V2Mo2O11 in R-3m | r2SCAN, of the electrons alone, at long wavelengths | linear birefringence 0.382 | n 2.718
Y3GaTe6 in Cmc2_1 | HSE06 | calculated bandgap 1.37 eV
ScZrInN in P6_3mc | r2SCAN | formation enthalpy -1.31 eV per atom
Zn3InPS3 in R3m, temperature: 300 | Boltzmann equation in r2SCAN+rVV10 | average κ_lat (r2SCAN+vdW, 300 K) 18.1 W/m-K | r2SCAN BTE phonon thermal conductivity κph in the direction of poorest heat conduction at 300 K 17.74 W/m-K | highest-to-lowest directional ratio of lattice thermal conductivity κl at 300 K obtained by solving the BTE with r2SCAN force constants 1.06 | mean phonon Γ/ω at 300 K (r2SCAN BTE) 1.60 % | fraction of the phonon thermal conductivity carried by interband tunneling at 300 K (r2SCAN BTE) 1.00 %
BiVTeO6 in P2_12_12 | r2SCAN | formation enthalpy -1.65 eV per atom
TiSn7O16 in Immm | Boltzmann equation in r2SCAN | highest-to-lowest directional ratio of lattice thermal conductivity κl at 300 K obtained by solving the BTE with r2SCAN force constants 1.14 | r2SCAN BTE phonon thermal conductivity κph in the direction of poorest heat conduction at 300 K 21.74 W/m-K | mean phonon Γ/ω at 300 K (r2SCAN BTE) 1.01 % | average κL (r2SCAN, 300 K) 23.47 W/m-K
As2S3 in P-3m1 | HSE06 | calculated min. direct gap 1.35 eV; vs experimental value: As2S3 (phase not stated): smallest direct gap = 2.9 eV (single crystal, optical absorption and reflectivity)
Ac4RhH12 in Im-3m | r2SCAN | theoretical density 7.59 g/cm3 | decomposition energy ΔEd (compound minus competing phases) 185 meV/atom | cohesion energy 3.28 eV per atom | density of states at the Fermi level 0.21 per eV per atom
In3AsTe3 in Pmm2 | r2SCAN | atomic volume 34.6 Å3/atom
ZnSc8Ti9N18 in C2/m | r2SCAN | atomic volume 10.2 Å3/atom
Sc4AlN4 in I4/mmm | PBEsol | bulk modulus 189 GPa
K2BaCu2O3 in Amm2 | r2SCAN+U | theoretical density 4.17 g/cm3 | decomposition energy ΔEd (compound minus competing phases) 14 meV/atom
FeCo2 in P-3m1 | r2SCAN | maximum local magnetic moment 2.85 μB | net magnetization 2.22 T | Fermi-level spin polarization magnitude 63 % | energy gain of the FM state over the most stable alternative spin configuration 141 meV per magnetic atom
LaY2Si6N11 in P4bm | an optimally tuned hybrid (PBE-based) | tuned short-range exact-exchange mixing parameter 26.1 % | ⟨r²⟩ − ⟨r⟩² of the Wannier function used for tuning 1.38 Å²
La4Al3O10 in I4/mmm | r2SCAN | theoretical density 6.68 g/cm3 | decomposition energy ΔEd (compound minus competing phases) 46 meV/atom | cohesion energy 6.75 eV per atom | density of states at the Fermi level 0.14 per eV per atom
Ga3OBr5 in P-1, (001) surface | r2SCAN+rVV10 | surface energy per unit area 0.11 J/m²